Computed values

We ran r²SCAN on ZnTe(110) contacted by Mo and found that its interfacial energy per unit area (γ$_{int}$) is 1.66 J m⁻².

We ran r²SCAN on selenium in titanium at 900 K and found that its GB segregation free energy is -0.635 eV, its solute segregation energy at the strongest trapping site is -0.810 eV and its misfit volume ΔV is -4.565 Å3.